Computed values

PET-OMat-S (machine-learned potential) run on Pd4AuCuSn2 (space group Pmmm), -3% biaxial strain in the (001) plane finished: lowest optical phonon at the zone centre (negative if imaginary) = 47.32 cm⁻¹
DFT (r2SCAN) run on TiIrNi2Ge2 (space group P4mm) finished: volume = 14 Å³/atom
HSE06+D3(BJ) run on SnPt3S4Se4 (space group P3m1) finished: calculated smallest direct gap = 1.315 eV
r2SCAN+D3(BJ)-ATM run on C4H12Br6O4Ta2 (space group P-1) finished: calculated smallest direct gap = 2.892 eV
DFT (r2SCAN) run on Cs2ZrBr5Cl (space group I4mm) finished: energy of formation = -2.1 eV/atom
DFT (r2SCAN) run on Co1 Ga5 U1 (space group P4/mmm), under biaxial strain of +0.5% in the (001) plane finished: strain normal to the (001) plane = -0.344 %
EAM (force field) run on Ag1 Al1 Co1 (space group P3m1) finished: shear modulus (Hill average) = 40.47 GPa, Young's modulus (Hill average) = 108.3 GPa, elastic constant C11 = 190.5 GPa, elastic constant C12 = 92.57 GPa, elastic constant C13 = 75.04 GPa, elastic constant C33 = 150.1 GPa
SCAN run on Bi1 In1 Sc1 (space group P4/nmm), cell parameters taken from MgScBi finished: density of states within about 0.2 eV of the Fermi level = 0.790 states/eV per atom
rev-vdW-DF2 run on Cr1 Se4 Te2 W2 (space group P3m1), (0001) in-plane biaxial strain of +1.5%, no out-of-plane cell relaxation finished: energy relative to the unstrained cell = 5.827 meV/atom, mean in-plane stress, positive in tension = 2.772 GPa
r2SCAN+rVV10 run on Cr2 N5 Nb2 Ta1 (space group Imm2) finished: density of states within about 0.2 eV of the Fermi level = 0.413 states/eV per atom, spin polarisation near the Fermi level = 3.20 %, largest spin moment on one atom = 2.607 μB
DFT (r2SCAN) run on As2 B2 Ga1 Sb1 (space group Imm2), under biaxial strain of -0.5% in the (100) plane finished: lattice constant a = 3.651 Å, lattice constant b = 11.15 Å, lattice constant c = 5.234 Å, density = 5.659 g/cm³, mean distance to the nearest neighbour = 2.172 Å, shortest distance from B to its first shell of neighbours = 2.080 Å
MACE-MPA-0 (machine-learned potential) run on Al4 Ni1 Rh1 Ru2 (space group P4mm) finished: energy of formation = -0.8 eV/atom
DFT (r2SCAN) run on NaLiRaSnS4 (space group I-4), on the lattice of NaLiRaSnSe4 finished: median energy of the optical transitions = 6.329 eV
hybrid DFT (HSE06) run on Ba1 Se4 Sn2 Sr1 (space group P2/m) (remark: doubtful) finished: hole mass (harmonic mean over directions) = 0.335 m_e
TASK run on Al3 Cu1 Ru4 (space group R-3m) finished: density of states within about 0.2 eV of the Fermi level = 0.903 states/eV per atom
RPA@r2SCAN run on Ge1 Hf1 O4 (space group I-4m2) finished: energy of formation = -2.7 eV/atom
DFT (r2SCAN) run on O6 Ru1 Sr3 (space group C2/m) finished: volume = 15 Å³/atom
PET-OMat-S+D3(BJ) (machine-learned potential) run on CaPS3 (space group R-3) finished: volume = 23 Å³/atom
DFT (r2SCAN) run on Hg1 V1 (space group P21/m), cell parameters taken from VAu finished: spin polarisation near the Fermi level = -3.68 %, largest spin moment on one atom = 0.288 μB
DFT (LDA) run on Al1 Ga1 In2 P3 Sb1 (space group Pm) finished: calculated band gap = 0.2 eV
PBE0 run on Hg2 Pb2 S1 Se3 (space group R3m) finished: calculated band gap = 1.4 eV
DFT-PBEsol run on Ga1 Ni2 S4 (space group Fd-3m) finished: density of states within about 0.4 eV of the Fermi level = 0.662 states/eV per atom, shear modulus (Hill average) = 32.92 GPa, Young's modulus (Hill average) = 89.56 GPa, elastic constant C11 = 130.2 GPa, elastic constant C12 = 94.88 GPa, elastic constant C44 = 49.88 GPa
PET-OMat-S (machine-learned potential) run on Lu3 Ru2 Zn4 (space group C2/m) finished: energy of formation = -0.3 eV/atom
SevenNet-l3i5 (machine-learned potential) run on O1 Pb1 Sc3 (space group Pm-3m) finished: shear modulus (Hill average) = 47.19 GPa, Young's modulus (Hill average) = 121.6 GPa, elastic constant C11 = 158.4 GPa, elastic constant C12 = 64.71 GPa, elastic constant C44 = 47.43 GPa, Poisson's ratio (Hill average) = 0.289